First-principles data

C14H18Br2At2N2 (P-1, No. 2) by PBEsol (remark: doubtful: the cell isn't fully relaxed) => theoretical VBM–CBM gap 2.4 eV